When Ruddlesden-Popper Sr5Ti4O13 with 2 La_Sr + 2 Na_Sr in a supercell of 2 formula units (lowest arrangement found, stress-free, space group Cc, the ideal Ruddlesden-Popper cell's axes a ≤ b, single domain at 0 K and fixed strain) is calculated with PBEsol (remark: the same calculation in r2SCAN+rVV10 missed its lab check; the cell is polar, so this may be a frozen ferroelectric's response; its symmetry isn't settled), the differential permittivity along b averaged over fields from −1 to +1 MV/cm is 129, the induced polarization ΔP_b at 1 MV/cm (E ∥ b, polarity with the weaker response) is 9.99 μC/cm2, the energy-storage density W at E = 1 MV/cm (E ∥ b, stiffer polarity) is 4.45 J/cm³, the electric-field-induced polarisation under 1 MV/cm in the more polarisable sense of the b axis is 12.75 μC/cm2 and the b-axis energy storage density (ESD) at 1 MV/cm in the softer sense is 5.25 J/cm³.

When Ba-alloyed SrTiO3 perovskite with 4 Ba on the Sr sublattice per 8 formula units (one quasi-random cell, (110) film at 0% biaxial strain, space group Cc, pseudocubic axes a ≤ b, single domain at 0 K and fixed strain) is calculated with PBEsol (remark: the same calculation in r2SCAN+rVV10 missed its lab check; for one orientation of the dopants; seems to include a switch that may be irreversible; the cell is polar, so this may be a frozen ferroelectric's response; omits the quantum motion that keeps real SrTiO3 non-polar), the secant permittivity along the film normal between ±1 MV/cm is 341, the change in out-of-plane polarization from 0 to 1 MV/cm, for the stiffer sign of the field is 6.00 μC/cm2 and the energy-storage density W at 1 MV/cm normal to the film in the stiffer sense is 2.80 J/cm³.